Calculated properties

Formula  Symmetry  Theory  Remark  Result
orthorhombic Cu2GeTe3  Imm2, no. 44  PET-OMat-S (machine-learned potential)  without LO-TO splitting  highest zone-center phonon frequency 208 cm-1
tetragonal SrPt2ZnMg  I-4m2, no. 119  PET-OMAD-S (machine-learned potential)  -  volume 20.1 Å³/atom